DFT results

formula  symmetry  system  functional  result
Zr3TiSe2Te6  P2/m  +2% biaxial strain in the (001) plane  mBEEF  N(E) within ~0.4 eV of E_F 0.287 states/eV per atom
Pd-Al compound PdAl  R-3m  -  HISS  N(E) within ~0.4 eV of E_F 0.251 states/eV per atom; highest Γ-point phonon frequency of the simulation cell 275.1 1/cm
Al2Sn2Se3S  Fmm2  -  HISS  N(E) within ~0.4 eV of E_F 0.224 states/eV per atom
Ca2Rh3Zn  R-3m  -  hybrid DFT (HSE06)  N(E) within ~0.4 eV of E_F 0.430 states/eV per atom; highest Γ-point phonon frequency of the simulation cell 253.7 1/cm
PbGe9Si2  P3m1  -  WC  N(E) within ~0.4 eV of E_F 0.141 states/eV per atom
Mn-W-V compound MnWV4  I-4m2  -  SCAN  N(E) within ~0.4 eV of E_F 0.840 states/eV per atom; spin polarisation in the vicinity of the Fermi level 35.85 %; max. atomic spin moment m_s 3.487 μ_B
Sc6As2PS3  C2/m  -  TPSS  N(E) within ~0.4 eV of E_F 0.392 states/eV per atom
gamma′-NbCo3  -  -  DFT (r2SCAN)  N(E) within ~0.4 eV of E_F 0.835 states/eV per atom; highest Γ-point phonon frequency of the simulation cell 287.1 1/cm